Calculated properties

| Compound | Space group | Case | Theory | Remark | Maximum zone-center phonon frequency (no LO-TO splitting) [1/cm] |
|---|---|---|---|---|---|
| TiNb₂Si₂C₅ | R3m | - | PET-OMat-S (machine-learned potential) | without LO-TO splitting | 760 |
| SrCF | C2/m | - | DFT-PBEsol | without LO-TO splitting | 1889 |
| LuScZnIn | I4/mmm | +3% biaxial strain in the (110) plane, other dimensions held | PET-MAD-S 1.6 (machine-learned potential) | without LO-TO splitting | 170 |
| CsNbO₃ | P4mm | - | DFT-r2SCAN | without LO-TO splitting | 867 |